First-principles data

## Ru (space group P63/mmc), Cl-N pair (Cl off-centre on a vacant Ru site and interstitial N), 96-site supercell
DFT-r2SCAN results
distance between the chlorine and nitrogen atoms in the most energetically favorable arrangement found: 2.50 Å